Task: estimate the HSEsol result for Hf replacing Sr (Hf<sub>Sr</sub>) (site 1 of 2) in Sr<sub>3</sub>SbO<sub>6</sub> in R-3, no. 148 (1 in 12).
Answer: near-Fermi-level density of states (DOS, window half-width ≈ 0.4 eV) 0.381 states/eV per atom

Task: estimate the DFT-r2SCAN result for Hf substituting for Y (site 1 of 2) in YPtAs in P63/mmc (1 in 12).
Answer: near-Fermi-level density of states (DOS, window half-width ≈ 0.4 eV) 0.265 states/eV per atom

Q: What does rev-vdW-DF2 give for Ni<sub>5</sub>AlSe<sub>2</sub> in I4/mmm, no. 139?
A: The near-Fermi-level density of states (DOS, window half-width ≈ 0.4 eV) is 0.579 states/eV per atom.

Q: What does vdW-DF3-opt2 give for Sn replacing Al (Sn<sub>Al</sub>) (12-fold site) in Co<sub>5</sub>Al<sub>6</sub> in C2/m, no. 12 (1 in 18)?
A: The near-Fermi-level density of states (DOS, window half-width ≈ 0.4 eV) is 0.470 states/eV per atom.

Task: estimate the HLE17 result for HfZr<sub>4</sub>MoN<sub>6</sub> in Pm, no. 6.
Answer: near-Fermi-level density of states (DOS, window half-width ≈ 0.4 eV) 0.425 states/eV per atom

Task: estimate the DFT-HSE06 result for V substituting for Ru in Ru2Al3 in I4/mmm (1 in 10).
Answer: near-Fermi-level density of states (DOS, window half-width ≈ 0.4 eV) 0.188 states/eV per atom, spin polarization near the Fermi level -6.38 %, total magnetization of the cell 1.423 Bohr magnetons and highest spin magnetic moment among all atomic sites 1.501 Bohr magnetons

Q: What does DFT-PBEsol give for La<sub>3</sub>Bi<sub>2</sub>S in P-3m1, no. 164?
A: The near-Fermi-level density of states (DOS, window half-width ≈ 0.4 eV) is 0.386 states/eV per atom.

Q: What does DFT-HSE06 give for Au<sub>6</sub>Zn<sub>8</sub>Sn in R-3, no. 148?
A: The near-Fermi-level density of states (DOS, window half-width ≈ 0.4 eV) is 0.220 states/eV per atom.

Q: What does DFT-r2SCAN give for a neutral Sc-on-Zn antisite (Sc<sub>Zn</sub>) in Sc<sub>3</sub>ZnO in Pm-3m, no. 221 (40-atom cell)?
A: The near-Fermi-level density of states (DOS, window half-width ≈ 0.4 eV) is 0.566 states/eV per atom.

Task: estimate the DFT-HSE06 result for ZrNbRuC in P-6m2, no. 187.
Answer: near-Fermi-level density of states (DOS, window half-width ≈ 0.4 eV) 0.498 states/eV per atom

Q: What does DFT-r2SCAN give for As substituting for P in InB4N4P in R3m (14.3% As)?
A: The near-Fermi-level density of states (DOS, window half-width ≈ 0.4 eV) is 0.126 states/eV per atom.

Task: estimate the optB88-vdW result for MoCo<sub>3</sub>Si<sub>5</sub> in I-4m2, no. 119.
Answer: near-Fermi-level density of states (DOS, window half-width ≈ 0.4 eV) 0.305 states/eV per atom